First-principles data

formula & case & method & remark & ¹⁷O quadrupole coupling C_Q (eQV_zz/h) [MHz] \\
\hline
reduced-density amorphous InGaZnO4 (ρ = 4.75 g cm⁻³) & O atom (bonded to 2 In and 1 Zn; 2.62 Å from the defect) at interstitial H (charge +1; as a hydroxyl; nearest metals In at 2.6 Å, In at 2.6 Å, Ga at 2.8 Å, Zn at 3.4 Å and In at 3.5 Å) & LAK on r2SCAN geometries & such values missed their lab check; a learned potential made the glass & 2.95 \\